At the rev-vdW-DF2 level, the band of the Si-O stretch of O bonded to Hf and Si (mixed with the Hf-O stretch of O bonded to Hf and Si; one mode per cell) at the reacting site before the step O-HfCl3* + H → O-HfCl2* + HCl (earlier: HfCl4 binds at O-H and loses Cl as HCl) on α-cristobalite SiO2(101) with 4.9 single silanols per nm² (1.6 nm² cell) (remark: such values missed their lab check in r2SCAN+rVV10) shows an ω_harm of 997 cm^-1.